DFT results

crystal; space group; case; method; remark; result; experimental value
CdO; Fm-3m; (001) surface, 7.2 Å film; PBE; -; work function 5.03 eV; -
Cs2HF; R-3m; (11-20) surface plane, 4.3 Å film; r²SCAN+D3(BJ); -; E_vac − E_VBM 3.24 eV; -
LiCuCl2; P3m1; -; PBE; -; ΔE_f -1.14 eV/atom; -
TaC; F-43m; (110) surface plane, 13.6 Å film; PBEsol; -; average DOS within approximately ±0.2 eV of the Fermi level 0.360 states/eV per atom; -
1T-HfSe2; P-3m1; atomically thin sheet, 4 layers; HSE06; -; E_vac − E_VBM 5.96 eV; -
bct C; I4/mmm; (101) surface plane, 10.8 Å film, hydrogen-capped; LDA; -; E_vac − E_VBM 3.18 eV; -
HfSSe; P-6m2; arsenic substitutional on selenium, 1 in 8; PW91; doubtful; average DOS within approximately ±0.4 eV of the Fermi level 0.291 states/eV per atom; -
InSe; P-1; -; HSEsol; -; calculated band gap E_g 1.58 eV; InSe (phase not stated): band gap = 1.2 eV (approximate)
Sc2ZnS4; Fd-3m; neutral native scandium interstitial, 28-atom cell; PBE; -; maximum host-atom displacement Δr_max 0.370 Å; -
Cu2InAlSe4; P-3m1; (11-20) surface plane, 3.9 Å film; LDA; doubtful: it includes the strain energy of another functional's geometry; surface energy γ 0.27 J/m^2; -
GeSi5N8; Pm; carbon substitutional on nitrogen (site 6 of 8), 1 in 24; HSE06@PBE; -; "calculated largest gap near E_F 3.091 eV; calculated energy separation between the highest filled and lowest empty states 2.065 eV; total spin moment m_s of the cell 1 Bohr magnetons; max. atomic spin moment m_s 0.227 Bohr magnetons"; -
4H-SiC; P63mc; (10-10) surface plane, 8.0 Å film, hydrogen-capped; LDA; -; E_vac − E_VBM 5.16 eV; -